Compound, Symmetry, Method, Remark, Result, observed
Na2P3, "Fmmm, no. 69", DFT-HSE06, -, calculated smallest direct gap 0.90 eV, -
BiCuF6, "R-3, no. 148", DFT-HSE06, -, calculated smallest direct gap 3.82 eV, -
CaLu2HfO6, "P-1, no. 2", DFT-HSE06, -, calculated smallest direct gap 6.47 eV, -
KMgSb, "P4/nmm, no. 129", r²SCAN+rVV10, -, calculated smallest direct gap 1.73 eV, -
AgI3, "R-3m, no. 166", DFT-HSE06, -, calculated smallest direct gap 0.74 eV, -
MgOsSi, I4mm, DFT-HSE06, -, calculated smallest direct gap 1.33 eV, -
BPH2F6, "P1, no. 1", DFT-HSE06, -, calculated smallest direct gap 9.41 eV, -
SiPH6I, "Cm, no. 8", r²SCAN+D4, -, calculated smallest direct gap 4.88 eV, -
LiLuGeO4, "I-4, no. 82", DFT-HSE06, -, calculated smallest direct gap 6.20 eV, -
K2TeO4, I4/mmm, DFT-HSE06, -, calculated smallest direct gap 3.87 eV, -
Na2SiN2, "I-42d, no. 122", DFT-HSE06, -, calculated smallest direct gap 3.62 eV; density 3.00 g/cm^3, -
Na2GeN2, Ibam, DFT-HSE06, -, calculated smallest direct gap 3.04 eV; density 3.53 g/cm^3; energy relative to competing phases 16 meV per atom, -
Mn2Zn4As2Te3, I-4m2, DFT-HSE06, -, calculated smallest direct gap 1.36 eV, -
KErBr4, P2/c, DFT-HSE06, 4f levels left out, calculated smallest direct gap 5.65 eV, -
NaLi2TaTe4, "P-42m, no. 111", DFT-HSE06, -, calculated smallest direct gap 2.69 eV, -
antifluorite Li2Se, Fm-3m, DFT-HSE06, -, calculated smallest direct gap 4.41 eV; density 2.89 g/cm^3; energy relative to competing phases -326 meV per atom, density = 2.91 g/cm³
MnTcBr6, "P-31m, no. 162", r²SCANh, -, calculated smallest direct gap 2.16 eV; density 4.13 g/cm^3, -
Li3MgNi4O8, P-1, DFT-r2SCAN, -, calculated smallest direct gap 0.43 eV, -
HfCoP, F-43m, DFT-r2SCAN, -, calculated smallest direct gap 2.20 eV, -
TlNiPO4, Pna21, r²SCAN+U, -, calculated smallest direct gap 3.29 eV, -
beta-KSiH3, "Pnma, no. 62", DFT-r2SCAN, -, calculated smallest direct gap 2.33 eV, -
CsRb3F4, "Pm-3m, no. 221", DFT-HSE06, -, calculated smallest direct gap 7.19 eV, -
Li2InAlSe4, Pc, DFT-HSE06, -, calculated smallest direct gap 3.22 eV, -
Cl2O, "I41/amd, no. 141", r²SCAN+D4, -, calculated smallest direct gap 1.44 eV, -